formula; symmetry; case; theory; remark; result
monoclinic HfO2; P21/c; F on O's site next to interstitial H, charge +1, spin 1/2, on the O site with 3 Hf at a mean 2.08 Å, about C1 symmetry, nucleus: Hf with 7 O at 2.03 to 2.29 Å, 3.53 Å from the atom with the most spin; HSE06 hybrid DFT; "hardly checked against measurements for such a metal; this charge is never the stable one; the orbital term is left out, and may be large; the isotropic part lacks core polarization"; "¹⁷⁷Hf principal hyperfine coupling constant (smallest in magnitude) 13.6 MHz; principal component of A(¹⁷⁷Hf) with the second-largest magnitude 14.8 MHz; ¹⁷⁷Hf principal hyperfine coupling constant (largest in magnitude) 14.9 MHz"
gaseous Ta(NtBu)(NH2)3; -; name: triamido(tert-butylimido)tantalum; r²SCAN-D4//ωB97X-D3(BJ); not checked against measurements; "vertical ionisation energy (VIE) 7.99 eV; adiabatic ionization potential 7.35 eV"
Co(EtCp)2 adsorbed on Co(0001); -; -; detailed balance with unit sticking on optB88-vdW//rev-vdW-DF2; the same calculation in rev-vdW-DF2 missed its lab check on binding energies; "desorption rate constant at 200 °C, log10(k/s⁻¹) 0.3; desorption rate constant at 300 °C, log10(k/s⁻¹) 3.6; desorption rate constant at 400 °C, log10(k/s⁻¹) 5.9"
the gas-phase dissociative electron attachment e⁻ + HfCl3(O2CH) → HfCl3⁻ + O2CH; -; -; PBE0-D3(BJ)//ωB97X-D3(BJ); not checked against measurements; thermochemical threshold Eth(0 K) 4.21 eV
IGZO (InGaZnO4); P2/m, monoclinic; pair made of an indium vacancy and a silicon atom occupying a gallium lattice site, Ga and Zn ordered in rows, charge -1, spin 1/2, on the In site with 6 O at a mean 2.19 Å, about C1 symmetry, nucleus: Si with 4 O at 1.62 to 1.68 Å, part of the defect, 3.82 Å from the atom with the most spin; DD-PBE0 on HSE06 geometries; -; site spin magnetisation (Voronoi-cell integration) 0.000 electrons
CH3NC(CH3)NCH2 adsorbed on Co/Si-terminated CoSi(100) precovered with 6.8 SiCl per nm²; -; 1.17 nm² cell; RPBE//rev-vdW-DF2; "the same calculation in rev-vdW-DF2 missed its lab check on clean surfaces; the layer rearranges into a higher form than its reference, and a lower one may exist; an adsorbed state may be short-lived; the layer has a lower arrangement that the search missed"; "Ead (negative = bound) 0.50 eV; change in E_ads with respect to the pristine surface (positive = less strongly bound) 2.32 eV"
a-Al2O3/a-InGaZnO4 interface system; -; interface number 1; r2SCAN meta-GGA; "one small model of the interface; the same calculation in HSE06 missed its lab check"; "VBO, E_VBM(a-InGaZnO4) − E_VBM(a-Al2O3) -0.36 eV; CBO, CBM of a-Al2O3 minus CBM of a-InGaZnO4 3.22 eV"
ML WS2 atop polar ML CuInP2Se6; -; 2x2 on 1x1, misfit strain in the polar layer, its P away from WS2, Cu-free side at the interface; HSE06 on r²SCAN+rVV10 geometries; not checked against measurements; "valence band maximum relative to the vacuum above (at Γ in the supercell's folded zone) -6.123 eV; proportion of the valence-band-edge state localised in layer 1 from the bottom 5 %; proportion of the valence-band-edge state localised in layer 2 from the bottom 95 %; conduction-band minimum (CBM) at Γ in the folded zone, measured from the upper vacuum level -4.193 eV; contribution of layer 1 from the bottom to the conduction band minimum 98 %; contribution of layer 2 from the bottom to the conduction band minimum 2 %"
clean Ru(0001) surface; -; "(1-ethyl-1,4-cyclohexadiene)(ethylbenzene)ruthenium adsorbed on a full inhibitor layer of ethanol (bound by EtOH → C2H5O* + ½ H2; 5.7 per nm²), less one molecule per cell,, simulation cell cross-section 1.57 nm²"; transition-state theory on r²SCAN+rVV10; "not checked against measurements; the inhibitors move aside, over an unknown barrier; with estimated vibrations"; lg(k_des/s⁻¹), molecular desorption, T = 150 °C 12.6
a C dangling bond (backed by three C, a C on a Si site of the top layer) near the interface of SiO2 on the polar faces of 4H-SiC (model 4); -; 0.9 Å into the 4H-SiC from interface 1, the Si face, (0001), of 4H-SiC against SiO2, total charge 0, reaction: C-H + HF → C-F + H2; r²SCAN+rVV10; "one path at one site in one model; an end point may not be fully relaxed; more than one step, with one saddle converged; a lower spin state wasn't relaxed; not checked against measurements"; TS energy vs. isolated neutral passivated site + HF(g) 3.82 eV
unimolecular decomposition of GeOCl(g) to GeCl(g) and O(g); -; -; ωB97M-V//ωB97X-D3(BJ); not checked against measurements; bond cleavage energy at 0 K 3.94 eV
polar orthorhombic (Pca21) Hf0.5Zr0.5O2 with Zn on 3.12% of the cation sites and compensating vacancies on 1.56% of the O sites; -; (111) epitaxial film, 0% biaxial strain, alloy modeled by one Zr16Hf15ZnO63 SQS; r2SCAN meta-GGA; not checked against measurements; "one third of the trace of the static dielectric tensor at fixed strain 23.8; static relative permittivity εr along the film normal at constant strain 23.8; one third of the trace of the optical dielectric tensor 4.83; clamped static relative permittivity along a (long axis) 20.4; static dielectric tensor component ε22 at constant strain 25.5; εcc(0) at fixed strain, c being the polar axis 25.5"